Simulation summary

r2SCAN+rVV10 run on Sn2GeSi3N8 (R3m), neutral silicon-site vacancy, supercell of 28 atoms finished: net spin magnetization integrated over the cell = 4 Bohr magnetons, maximum local spin moment = 0.605 Bohr magnetons
DFT-HSE06 run on Pd9Cu2Bi (P4/mmm), substitutional gold on the palladium site (site 2 of 4), 1-in-18 replacement finished: substitution energy E_sub = -0.12 eV
r2SCAN+D3(BJ) run on WMoS3Te (R3m), substitutional iodine on the tellurium site, 1-in-4 replacement finished: a = 3.247 angstrom, unit cell dimension c = 38.54 angstrom, mean dopant-site bond length (CN = 3) = 2.788 angstrom, volume change per atom = 0.132 %
r2SCAN+D3(BJ) run on LuSi2NbO8 (I-4), Al substituting for Si (site 2 of 2), 1 in 8 finished: substitution energy E_sub = 2.14 eV